The reaction Ru(EtCp)2 → Ru(EtCp)* + EtCp* (dissociative adsorption) on Ir(111) with 0.25 ML O at fcc hollows, (2×2) cell (1.02 nm² cell) was studied in RPBE//r2SCAN+rVV10 (remark: not checked against measurements), where its adsorption energy before reaction (negative if bound) equals 0.48 eV, its reaction energy (from the separated reactants to the product) equals 1.48 eV and its reaction energy (from the separated reactants to the product, at the best site found) equals 1.20 eV.